Nb2Re2S7Te in Pm, +0.5% uniaxial strain along [010]; HSE06+D3; lattice constant a 5.521 Å; lattice constant b 3.219 Å; lattice constant c 12.88 Å; density 6.601 g/cm³; mean distance to the nearest neighbour 2.407 Å; shortest distance from Re to its first shell of neighbours 2.372 Å
δ-tantalum mononitride in Fm-3m; PET-OMAD-S (machine-learned potential); shear modulus (Hill average) 152.6 GPa; Young's modulus (Hill average) 402.9 GPa; elastic constant C11 729.1 GPa; elastic constant C12 195.8 GPa; elastic constant C44 103.1 GPa; Poisson's ratio (Hill average) 0.320 [measured: TaN (ε, P-62m): Young's modulus 575.65 GPa (293 K)]